Simulation summary

1. tetragonal MgCd$_2$ZnS$_4$ [P-42m, tetragonal]: r2SCAN atomic volume 23 Å³ per atom
2. orthorhombic Ta$_2$O$_5$ [Pbam, orthorhombic], neutral O vacancy (VO) (site 3 of 3), supercell of 28 atoms, under oxygen-rich conditions: PBEsol ΔE$_f$ 6.4 eV